DFT results

According to SevenNet-0 (machine-learned potential), Pd2As (Cmc21) (-0.75% biaxial strain in the (001) plane) has an energy relative to the unstrained cell of 1.371 meV/atom and a mean in-plane stress, positive in tension of -0.422 GPa.
At the LDA level, Ti3SnO8 (C2/m) (+2.4% biaxial strain parallel to (001), zero out-of-plane strain) (remark: doubtful) shows an energy relative to the unstrained cell of 18.89 meV/atom.
At the r2SCAN level, Al3PAs2 (P3m1) (+1.2% biaxial strain in the (0001) plane) shows an energy relative to the unstrained cell of 3.471 meV/atom and a mean in-plane stress, positive in tension of 2.101 GPa.
According to SevenNet-l3i5 (machine-learned potential), ScCu3In2O6 (C2/m) (+1.5% axial strain in the [010] direction) has an energy relative to the unstrained cell of 1.099 meV/atom and a uniaxial stress, positive in tension of 1.683 GPa.
At the PBEsol level, CdZnO2 (Cm) (biaxial ε∥ = -3%, (001) plane) shows an energy relative to the unstrained cell of 8.921 meV/atom and a mean in-plane stress, positive in tension of -3.554 GPa.
According to MACE-MPA-0 (machine-learned potential), In3AlGa2N6 (P31m) (+1.5% axial strain in the [0001] direction) has an energy relative to the unstrained cell of 2.505 meV/atom and a uniaxial stress, positive in tension of 3.961 GPa.
According to MACE-MPA-0 (machine-learned potential), wurtzite ZnSe (P63mc) (+1.6% uniaxial strain along [0001], other dimensions held) has an energy relative to the unstrained cell of 2.042 meV/atom and a uniaxial stress, positive in tension of 1.689 GPa.
According to PET-MAD-S 1.6 (machine-learned potential), Ti4PtPd3Si8 (Pm) (+3.6% shear strain between [010] and [001]) has an energy relative to the unstrained cell of 3.094 meV/atom and a shear stress of 1.835 GPa.
At the PET-OMAD-S+D3(BJ) (machine-learned potential) level, Hf2Si3C5 (P3m1) (+1% biaxial strain in the (11-20) plane) shows an energy relative to the unstrained cell of 3.150 meV/atom and a mean in-plane stress, positive in tension of 4.023 GPa.
According to PBEsol, InGaN2 (P3m1) (-1% axial strain in the [11-20] direction) has an energy relative to the unstrained cell of 0.855 meV/atom and a uniaxial stress, positive in tension of -1.981 GPa.
According to PET-MAD-S 1.6 (machine-learned potential), HgZn3Te4 (Amm2) (-3% axial strain along [010] at fixed cross-section) has an energy relative to the unstrained cell of 6.847 meV/atom and a uniaxial stress, positive in tension of -2.458 GPa.
According to PBEsol, KLaHf2O6 (I-42m) (+1.5% axial strain in the [001] direction) has an energy relative to the unstrained cell of 2.608 meV/atom and a uniaxial stress, positive in tension of 4.091 GPa.
According to PBE, BaSrHfTiO6 (F-43m) (+3.6% biaxial strain in the (110) plane) has an energy relative to the unstrained cell of 26.25 meV/atom and a mean in-plane stress, positive in tension of 7.694 GPa.
According to r2SCAN, Ru11Rh (Amm2) (biaxial ε∥ = -2.4%, (010) plane) (remark: doubtful) has an energy relative to the unstrained cell of 35.29 meV/atom.
According to MACE-MPA-0 (machine-learned potential), Ti2Pt2GeSi (Pmn2_1) (+1% axial strain along [010] at fixed cross-section) has an energy relative to the unstrained cell of 1.159 meV/atom and a uniaxial stress, positive in tension of 2.354 GPa.
According to GFN1-xTB (tight binding), SiGe (P6_3mc) (biaxial ε∥ = -3%, (0001) plane) has an energy relative to the unstrained cell of 23.19 meV/atom and a mean in-plane stress, positive in tension of -5.579 GPa.